Computed values

According to PBEsol on rescaled r2SCAN geometries, a freestanding 1.05-nm-thick (100)-oriented thin film of IrAl (Pm$\bar{3}$m) (7 atomic layers thick, Al-terminated top and bottom, current in the [011] direction at 300 K) (remark: not checked against measurements) has a ballistic conductance per width (Fermi level shifted by -0.2 eV) of 6.20 G₀/nm, a ballistic conductance per width (Fermi level shifted by -0.1 eV) of 6.63 G₀/nm, a ballistic conductance per width (Fermi level shifted by +0.1 eV) of 7.98 G₀/nm and a ballistic conductance per width (Fermi level shifted by +0.2 eV) of 9.53 G₀/nm. At the r2SCAN with HSE06 band edges level, an interstitial Li atom in tetragonal hafnium(IV) oxide (atoms exchanged with reservoirs of the pure elements) (remark: a lower state may be missing; not checked against measurements) shows a formation energy with Fermi level in mid gap of -0.51 eV and a most stable charge with Fermi level in mid gap of 1 e.